DFT results

Compound, Space group, Case, experiment, Theory, Remark, Result
cubic CrBaSe3, Pm-3m, -, -, AM05, not the ground state, cell volume per atom 24 A^3/atom
trigonal dimagnesium silicate, P-3m1, "under uniaxial strain of -2.25% in the [1-100] direction, other dimensions fixed", "unstrained Mg2SiO4 (forsterite, Pnma): band gap = 8.7 eV (300 K, normal-incidence specular reflectance)", DFT-HSE06, -, "theoretical direct gap Eg,dir 6.785 eV; median energy of optical transitions 14.52 eV"
tetragonal Pd2Pt5In, I4/mmm, -, -, DFT-HSE06, -, theoretical Eg 0.0 eV
rhombohedral Au4SrSb2, R-3m, -, -, DFT-r2SCAN, -, enthalpy of formation -0.4 eV/atom
tetragonal In5Ni, I4/mcm, -0.75% isotropic strain within the (001) plane, -, DFT-r2SCAN, -, average DOS within approximately ±0.4 eV of the Fermi level 0.332 states/eV per atom; strain-induced change in total energy 0.593 meV atom⁻¹; mean biaxial stress (tension positive) -0.435 GPa
monoclinic NbInS3, P21/m, +0.5% isotropic strain within the (100) plane, -, r2SCAN+D3(BJ), -, cell volume per atom 20 A^3/atom
BaCa5O6, C2/m, "+3% biaxial strain in the (001) plane, other dimensions held", -, DFT-PBEsol, doubtful: two programs disagree under PBEsol, strain-induced change in total energy 18.53 meV atom⁻¹
PrAgO3, R-3c, -, -, SevenNet-0 (machine-learned potential), without LO-TO splitting, highest optical phonon frequency at Γ 500 cm^-1
rhombohedral Al4CuScGe2, R-3m, sheared by +3.6% between the [0001] and [11-20] axes, -, HISS, -, theoretical Eg 0.0 eV
tetragonal Pt6TiY, P4/mmm, sheared by +2.25% between the [110] and [001] axes, -, MACE-MPA-0 (machine-learned potential), -, strain-induced change in total energy 2.651 meV atom⁻¹; shear component of the stress tensor 2.279 GPa
cubic ordered Ba0.25Sr0.75O, Pm-3m, -, -, LC-ωPBE, -, "theoretical direct gap Eg,dir 9.265 eV"
rhombohedral GaAlIn2Se6, R3m, -1.5% [11-20] uniaxial strain, -, PET-MAD-S 1.6+D3(BJ) (machine-learned potential), -, cell volume per atom 25 A^3/atom
tetragonal Zn2Rh4TiGe, P4/mmm, "P4/mmm site ordering, fraction of unlike pairs = 67%", -, DFT-HSE06, -, average DOS within approximately ±0.4 eV of the Fermi level 0.259 states/eV per atom
rhombohedral ZnPb4S2Se3, R-3m, -, -, PET-OMat-S (machine-learned potential), without LO-TO splitting, highest optical phonon frequency at Γ 228 cm^-1
rhombohedral IrFe3Si4, R3, -, -, MN15-L, -, magnetization M 0.5 μ_B/atom
tetragonal Pd4Ba2As3Sb, P-4m2, -, -, PET-OMat-S (machine-learned potential), -, enthalpy of formation -0.7 eV/atom
cubic Pd3Sb, Pm-3m, with the lattice vectors of Ni3Sb, -, PBEsol+DMFT, -, largest lasting magnetic moment of any d shell in the paramagnetic regime 0.026 Bohr magnetons; maximum instantaneous local moment of a d shell 0.689 Bohr magnetons; quasiparticle mass enhancement factor m*/mb 1.030
tetragonal AlCuCoRu, P4mm, -, -, DFT-PBEsol, -, min. optical phonon freq. at Γ (imag. as negative) 180.3 cm^-1
tetragonal CdNi5P, P4/mmm, with the lattice vectors of Ni5InP, -, SevenNet-l3i5 (machine-learned potential), -, modulus of rigidity (Hill average) 50.96 GPa; VRH Young's modulus 138.7 GPa; elastic modulus C11 220.6 GPa; elastic modulus C12 143.9 GPa; elastic modulus C13 132.7 GPa; elastic modulus C33 238.0 GPa
trigonal Se, P3121, -, -, mBJ, -, electron effective mass m* 0.42 m₀
trigonal CoCdCsH6, P312, under 6 GPa pressure, -, PBEsol+DMFT, -, largest lasting magnetic moment of any d shell in the paramagnetic regime 0.032 Bohr magnetons; maximum instantaneous local moment of a d shell 1.179 Bohr magnetons
monoclinic ZnMgSSe, P2/m, -, -, DFT-PBEsol, -, enthalpy of formation -0.9 eV/atom
Zr2MoSi2, P4/mbm, -, -, DFT-r2SCAN, -, average DOS within approximately ±0.2 eV of the Fermi level 0.341 states/eV per atom
trigonal Cd3Mg3Se5Te, P3m1, -, -, PET-OMat-S (machine-learned potential), -, cell volume per atom 29 A^3/atom
trigonal Pt2Nb2Se5Te3, P3m1, -, -, rVV10, -, enthalpy of formation -0.4 eV/atom
triclinic C7H7Cl2CuN7, P-1, under 1.5 GPa pressure, -, HSE06+D3(BJ), -, magnetization M 0.0 μ_B/atom
rhombohedral RhLuH6, R-3m, -, -, MS0, -, enthalpy of formation -0.4 eV/atom
hexagonal tungstia, P6/mmm, -1% isotropic strain within the (11-20) plane, -, DFT-PBEsol, doubtful, hole effective mass mh* harmonically averaged over directions 1.844 m₀
monoclinic C2H6Br2SSe, P21/c, under 1.5 GPa pressure, -, DD-r2SCANH, -, theoretical Eg 4.1 eV
hexagonal Ta6HfP4, P-6m2, -, -, MACE-MPA-0 (machine-learned potential), doubtful: the cell is unstable against strain in DFT, modulus of rigidity (Hill average) 80.74 GPa; VRH Young's modulus 216.1 GPa; elastic modulus C11 314.7 GPa; elastic modulus C12 188.1 GPa; elastic modulus C13 161.9 GPa; elastic modulus C33 347.5 GPa
monoclinic C18H10Te2, P21/c, -, -, r2SCAN+D4, -, electron effective mass m* 3.47 m₀
chalcopyrite-type CuPN2, -, -1.6% [001] uniaxial strain, -, DFT-r2SCAN, -, cell volume per atom 10 A^3/atom